Simulation summary

We ran Boltzmann equation in r2SCAN on α-quartz silica in P3_121 (temperature: 600) and found that its r²SCAN-calculated mean κ_ph at 600 K is 3.4 W m⁻¹ K⁻¹, its lowest principal lattice thermal conductivity at 600 K from the phonon Boltzmann equation with r2SCAN force constants is 2.86 W m⁻¹ K⁻¹, its lattice thermal conductivity anisotropy ratio κ_max/κ_min at 600 K (BTE, r2SCAN) is 1.58, its r2SCAN Boltzmann-equation mean phonon linewidth relative to frequency at 600 K is 4.00 % and its relative coherence contribution to the lattice thermal conductivity at 600 K (BTE, r2SCAN) is 22.00 %.

When ZnGeO3 (zinc metagermanate) in P1 is calculated with HSE06, the theoretical energy band gap is 3.64 eV.

When the ErNaCs2F6 (210) surface in Fm-3m is calculated with r2SCAN, the surface energy γ is 0.45 J m⁻².

When Ge2Te5 in R-3m is calculated with optB86b-vdW, the formation enthalpy is -0.02 eV atom⁻¹.

We ran r2SCAN on the Ga2Nb4C (100) surface in Fd-3m and found that its surface energy γ is 2.53 J m⁻².

In experiments on SnO (tetragonal, P4/nmm), the formation enthalpy is -286 kJ/mol. When SnO (tin monoxide) in P2_12_12_1 is calculated with r2SCAN, the formation enthalpy is -1.29 eV atom⁻¹.

When Y12CaLi3O12N4 in Im-3m is calculated with r2SCAN, the lowest principal plasma energy is 4.00 eV, the second-largest principal plasma energy ħω_p as a fraction of the largest is 1, the solar absorptivity of a planar surface is 37 %, the light transmittance τ_v of a layer of thickness 10 nm under daylight illumination is 90 %, the negative of the ratio of the real to the imaginary part of the permittivity at 633 nm is 2.16 and the optical reflectance for 633 nm light is 69 %.

When the MgCuS2 (01-18) surface in R3m is calculated with r2SCAN, the surface energy γ is 0.49 J m⁻².

We ran Boltzmann equation in r2SCAN on LiSm2IrO6 in P21/c and found that its relative coherence contribution to the lattice thermal conductivity at room temperature (BTE, r2SCAN) is 8.15 % and its mean relative phonon linewidth at room temperature (r2SCAN) is 2.7 %.

When the (10-3) surface of AgBi3O6 in P21/c is calculated with r2SCAN, the surface energy γ is 0.63 J m⁻².

When the Zr13Mg4O30 (2-21) surface in P-1 is calculated with r2SCAN, the VBM depth below vacuum is 6.81 eV.

When NbBa2Na3P4 in P-3m1 is calculated with HSE06, the theoretical direct band gap is 0.99 eV, the volumetric mass density is 3.36 g/cm^3 and the formation energy with respect to competing phases is 80 meV per atom.

When Ni4Co2TiHf3Mg2Sb6 in P3m1 is calculated with r2SCAN with the gap of HSE06, with independent particles, the extinction coefficient k of the film at 365 nm is 2.50 and the film RI at 365 nm is 3.65.

When CuHfSi in Pnma is calculated with PBEsol, the theoretical energy band gap is 0.00 eV.

We ran r2SCAN+U on Cu12K14O13 in Pm-3m and found that its K_0 is 25 GPa.

When WNb2TiSr4O12 in I4/mmm is calculated with r2SCAN, the net magnetic moment μ is 0.00 μB/atom.

We ran r2SCAN+rVV10 on the MgCa2Te3 (201) surface in P2/m and found that its surface energy γ is 0.40 J m⁻².

We ran DD-RSH-CAM with spin-orbit coupling on TaOBr3 (tantalum oxytribromide) in P4_2/mnm and found that its theoretical energy band gap is 4.36 eV.

When Tc4ZrGe3 in Im-3m is calculated with r2SCAN, the mean atomic volume is 14.7 Å^3/atom.

When VO(PO4) (vanadyl phosphate) in C2 is calculated with r2SCAN+U, the net magnetic moment μ is 0.00 μB/atom.

We ran r2SCAN, of the electrons alone, at long wavelengths on CaGeN2 in P4_12_12 and found that its birefringence Δn is 0.077 and its refractive index n is 2.258.

When CuBe in R-3m (spin-orbit: if heavy) is calculated with r2SCAN, the logarithmic moment ω_log of the Eliashberg spectral function at the r2SCAN level, after any spin-orbit correction is 29.2 meV, the clean-limit λ_L (r2SCAN, SOC-corrected where applicable) is 35 nm, the ξ_0 (clean limit, r2SCAN + any SOC correction) is 1529 nm and the λ⟨ω²⟩ (r2SCAN, with any SOC correction) is 641 meV².

We ran anisotropic Eliashberg theory in r2SCAN on Ti4N3 in P2/c and found that its anisotropic Eliashberg T_c (r2SCAN) is 0.7 K.

When TaHfCP in Pm is calculated with r2SCAN, the volumetric mass density is 11.78 g/cm^3, the cohesive energy E_c is 7.40 eV atom⁻¹ and the N(E_F) is 0.127 per eV per atom.

We ran r2SCAN on the NbSb3O7 (110) surface in P-1 (remark: perhaps lowered by a distortion) and found that its surface energy γ is 0.56 J m⁻².

When Ti4LiN5 in I4/m (spin-orbit: if heavy) is calculated with r2SCAN with the coupling to phonons, the r2SCAN electronic specific heat coefficient γ, including any spin-orbit correction is 9.83 mJ/(mol K²).

When CuBe2AlS4 in I-4 is calculated with DD-r2SCANH with spin-orbit coupling, the theoretical energy band gap is 3.91 eV.

When Re4Pt3 in P-3m1 is calculated with r2SCAN, the electrical resistivity due to phonon scattering at room temperature along the least resistive direction is 24.56 μΩ cm, the ratio of the resistivity along the least conductive direction to that along the most conductive is 2.24, the Ziman resistivity ρ_e-ph at T = 77 K (r²SCAN) is 5.57 μΩ cm, the r2SCAN phonon-limited TCR at room temperature is 0.350 % per K, the τ_Drude (300 K, r2SCAN) is 4.6 fs and the ħω_p (r²SCAN) is 5.91 eV.

We ran r2SCAN on AgCa2O3 in Aem2 and found that its K_0 is 99 GPa.

We ran HSEsol on PtMgLi4S4 in C2/m and found that its mean atomic volume is 17.5 Å^3/atom.

When InMg2B2 in R-3m is calculated with r2SCAN+rVV10, the shear modulus μ is 52 GPa and the Young's modulus (Y) is 132 GPa.

We ran HSE06 on Ta2SmLaO8 in C2 (remark: 4f levels left out) and found that its theoretical energy band gap is 5.69 eV.